First-principles data

Formula	Space group	System	Theory	Remark	Result
Al$_{2}$Ta	#69	at the lattice parameters of TaW$_{2}$	rev-vdW-DF2	-	density of states within about 0.2 eV of the Fermi level 0.514 states/eV per atom; mean Fermi velocity 6.643 10⁵ m/s
yttrium hexaboride	#221	-	DFT (PBE)	-	volume 10 Å³ per atom
zinc indium selenide	#82	-	DFT (PBEsol)	-	formation energy -0.6 eV per atom
hcp cadmium	#194	-	DFT (PBEsol)	without LO-TO splitting	highest zone-center phonon 115 cm⁻¹